{"formula": "Mg3ZnIn2", "sg": "P4/mmm", "xc": "r²SCAN", "permittivity at 633 nm (ε1)": -27, "permittivity at 633 nm (ε2)": 31}
{"formula": "(H3O)HSO4", "sg": "P212121", "xc": "r2SCAN+rVV10", "calculated band gap [eV]": 6.64}
{"formula": "KHC4O4Cl2", "sg": "P1", "xc": "r²SCAN", "shear modulus [GPa]": 8.2, "Young's modulus [GPa]": 21.6, "Poisson ratio": 0.32, "density [g/cm³]": 2.11, "hydrostatic bulk modulus [GPa]": 18.6, "universal anisotropy index": 3.7}
{"formula": "FePd4PtP", "sg": "P4/mmm", "xc": "r²SCAN", "states at Fermi level with spin-orbit coupling [per eV per atom]": 0.27}